First-principles data

compound & symmetry & system & method & remark & surface energy [J/m²] \\
\hline
ZrPtZn$_{2}$ & F$\bar{4}$3m & (110)-oriented surface, 4.5 Å film & SevenNet-l3i5 (machine-learned potential) & - & 0.8 \\
ScAgSn & P6$_{3}$mc & (10$\bar{1}$0)-oriented surface, 11.8 Å film & LDA & doubtful: it includes the strain energy of another functional's geometry & 1.6 \\
SrWO$_{4}$ & P2/c & (010)-oriented surface, 5.8 Å film & HISS & doubtful: it includes the strain energy of another functional's geometry & 0.4 \\
Ta2WGe6 & C222 & (001) surface, 20.1 Å film & rev-vdW-DF2 & doubtful: it includes the strain energy of another functional's geometry & 1.6 \\
V8Mo4Cr & C2/m & (100) surface, 8.5 Å film & WC & doubtful: it includes the strain energy of another functional's geometry & 3.4 \\
SrReO$_{3}$ & C2/m & (110)-oriented surface, 15.6 Å film & HSE06 & doubtful: it includes the strain energy of another functional's geometry & 0.8 \\
Cu$_{2}$CdIn$_{2}$Se$_{5}$ & Cm & (010)-oriented surface, 4.1 Å film & HSE06 & doubtful: it includes the strain energy of another functional's geometry & 0.3 \\
YScPt & P-62m & (10-10) surface, 18.3 Å film & r2SCAN+SOC & doubtful: it includes the strain energy of another functional's geometry & 1.3 \\
Cs$_{2}$OsCl$_{5}$Br & I4mm & (100)-oriented surface, 7.3 Å film & r2SCAN & doubtful: the reference from which the result counts may be unsound & 0.1 \\
ordered LiMg$_{0.5}$Zn$_{0.5}$N & R3m & (11$\bar{2}$0)-oriented surface, 6.9 Å film & HSE06 & - & 1.2 \\
Hf$_{2}$TaAu & P4/mmm & (110)-oriented surface, 11.8 Å film & r2SCAN & - & 2.0 \\
Sr$_{4}$Mg$_{3}$Al & P4/mmm & (110)-oriented surface, 14.3 Å film & HSE06 & doubtful: it includes the strain energy of another functional's geometry & 0.5 \\
KAsF6 & R-3m & (11-20) surface, 3.7 Å film & PET-MAD-S 1.6 (machine-learned potential) & - & 0.1 \\
SrIr$_{2}$In$_{2}$ & P4/nmm & (100)-oriented surface, 4.5 Å film & PET-MAD-S 1.6 (machine-learned potential) & - & 0.8 \\
Sc$_{2}$In$_{3}$ & P4/m & (100)-oriented surface, 3.5 Å film & PET-OMAD-S (machine-learned potential) & - & 1.1 \\
YSc$_{2}$Pd$_{4}$In & R$\bar{3}$m & (10$\bar{1}$0)-oriented surface, 4.0 Å film & MACE-MPA-0 (machine-learned potential) & - & 1.1 \\
Sr2SnO2S2 & C2/m & (010) surface, 5.7 Å film & PBEsol & - & 0.8 \\
Zr$_{2}$In & P6$_{3}$/mmc & (11$\bar{2}$0)-oriented surface, 10.0 Å film & optB88-vdW & - & 1.6 \\
K$_{2}$AgVS$_{4}$ & Fddd & (010)-oriented surface, 16.1 Å film & LDA & doubtful: it includes the strain energy of another functional's geometry & 0.3 \\
LaAgZn2 & Pnma & (001) surface, 5.1 Å film & r2SCAN & - & 1.0 \\
MgGa & P$\bar{6}$m2 & (11$\bar{2}$0)-oriented surface, 7.9 Å film & r2SCAN & - & 0.7 \\
CaPtPdGa2 & P4/nmm & (100) surface, 4.1 Å film & LDA & doubtful: it includes the strain energy of another functional's geometry & 1.3 \\
V$_{2}$Mo$_{3}$Cr$_{4}$ & P$\bar{3}$m1 & (10$\bar{1}$0)-oriented surface, 14.5 Å film & r2SCAN+rVV10 & - & 3.7 \\
Ti5Ru6As & Immm & (001) surface, 12.9 Å film & r2SCAN & - & 2.9 \\
Co$_{5}$Ge$_{3}$ & P6$_{3}$/mcm & (10$\bar{1}$1)-oriented surface, 3.7 Å film & PBEsol & - & 1.6 \\
BiVO$_{4}$ & C2 & (100)-oriented surface, 9.5 Å film & MACE-MPA-0 (machine-learned potential) & - & 0.3 \\
CaZn$_{3}$Ge$_{2}$ & C2/m & (100)-oriented surface, 14.4 Å film & PET-MAD-S 1.6 (machine-learned potential) & - & 0.9 \\
MgMoN$_{2}$ & P6$_{3}$/mmc & (11$\bar{2}$0)-oriented surface, 5.8 Å film & r2SCAN+D3(BJ) & - & 3.8 \\
CoNiCu$_{4}$ & Cm & (010)-oriented surface, 7.4 Å film & LDA & doubtful: it includes the strain energy of another functional's geometry & 2.8 \\
Ti$_{2}$PtNiAl$_{2}$ & P$\bar{6}$m2 & (11$\bar{2}$0)-oriented surface, 6.5 Å film & PBEsol & - & 2.1 \\
Au$_{2}$Ag$_{3}$Zn$_{6}$ & C2/m & (100)-oriented surface, 6.2 Å film & r2SCAN+SOC & doubtful: it includes the strain energy of another functional's geometry & 0.8 \\
beta-Ge$_{3}$N$_{4}$ & - & (0001)-oriented surface, 7.7 Å film & LAK & doubtful: it includes the strain energy of another functional's geometry & 2.3 \\